Calculated properties

r2SCAN run on Sr2CaF6 (space group Immm) finished: highest polar longitudinal optical phonon frequency = 421 1/cm
r2SCAN run on GeSi2O6 (space group C2/c) finished: highest polar longitudinal optical phonon frequency = 1216 1/cm
r2SCAN run on Na4Al3Ge3O12Cl sodalite finished: highest polar longitudinal optical phonon frequency = 930 1/cm
r2SCAN run on aluminum vanadate (space group C2/m) finished: highest polar longitudinal optical phonon frequency = 1077 1/cm